According to PBE0-D3(BJ)//ωB97X-D3(BJ), gaseous GeFI3 (name: fluorotriiodogermane) has a VIE of 9.40 eV.
According to ωB97M-V//ωB97X-D3(BJ), gaseous Mo(NtBu)Cl2 (name: (tert-butylimido)dichloromolybdenum) (remark: not checked against measurements) has a VIE of 8.30 eV, an adiabatic ionization potential of 7.97 eV and an EA_vert of 1.49 eV.
According to CCSD(T)//ωB97X-D3(BJ), gaseous IrCp (name: (cyclopentadienyl)iridium) (remark: not checked against measurements) has a VIE of 6.52 eV, an adiabatic ionization potential of 6.43 eV, an EA_vert of 1.15 eV, an adiabatic electron affinity (AEA) of 1.26 eV and an E(neutral) − E(anion) at the anion's equilibrium geometry of 1.36 eV.
According to B2GP-PLYP-D3(BJ)//ωB97X-D3(BJ), gaseous Te(OH)(OMe) (name: hydroxo(methoxo)tellurium) (remark: not checked against measurements) has a VIE of 8.34 eV, an adiabatic ionization potential of 8.05 eV, an adiabatic electron affinity (AEA) of 1.09 eV and an E(neutral) − E(anion) at the anion's equilibrium geometry of 2.59 eV.
According to B2GP-PLYP-D3(BJ)//ωB97X-D3(BJ), gaseous RuClBr2 (name: dibromochlororuthenium) (remark: not checked against measurements) has a VIE of 9.12 eV, an EA_vert of 2.97 eV, an adiabatic electron affinity (AEA) of 3.64 eV and an E(neutral) − E(anion) at the anion's equilibrium geometry of 4.11 eV.
At the B2GP-PLYP-D3(BJ)//ωB97X-D3(BJ) level, gaseous BMe2(NEt2) (name: (diethylamino)dimethylborane) shows a VIE of 8.73 eV.
According to CCSD(T)//ωB97X-D3(BJ), gaseous SiF3(OEt) (name: ethoxytrifluorosilane) (remark: not checked against measurements) has a VIE of 11.99 eV and an adiabatic ionization potential of 11.02 eV.
According to CCSD(T)//ωB97X-D3(BJ), gaseous V(OH)3 (name: trihydroxovanadium) (remark: not checked against measurements; a large triples correction) has a VIE of 8.32 eV and an adiabatic ionization potential of 7.48 eV.
At the CCSD(T)//ωB97X-D3(BJ) level, gaseous GaMeCl (name: chloro(methyl)gallium) (remark: not checked against measurements) shows a VIE of 8.09 eV, an adiabatic ionization potential of 6.99 eV, an EA_vert of 1.46 eV, an adiabatic electron affinity (AEA) of 1.93 eV and an E(neutral) − E(anion) at the anion's equilibrium geometry of 2.33 eV.
At the ωB97M-V//ωB97X-D3(BJ) level, gaseous Si(OH)2(OEt) (name: ethoxodihydroxosilicon) (remark: not checked against measurements) shows a VIE of 7.79 eV, an adiabatic ionization potential of 6.24 eV, an EA_vert of 0.67 eV, an adiabatic electron affinity (AEA) of 1.50 eV and an E(neutral) − E(anion) at the anion's equilibrium geometry of 2.43 eV.
At the r2SCAN-D4//ωB97X-D3(BJ) level, gaseous Rh(C5Me5)(CO) (name: carbonyl(pentamethylcyclopentadienyl)rhodium) (remark: not checked against measurements; a ground state's spin is unsure) shows a VIE of 6.04 eV, an adiabatic ionization potential of 5.91 eV, an EA_vert of 0.97 eV and an adiabatic electron affinity (AEA) of 1.37 eV.
According to B2GP-PLYP-D3(BJ)//ωB97X-D3(BJ), gaseous Al(iBu)3 (name: triisobutylaluminium (TIBA)) has a VIE of 8.69 eV and an adiabatic ionization potential of 7.90 eV.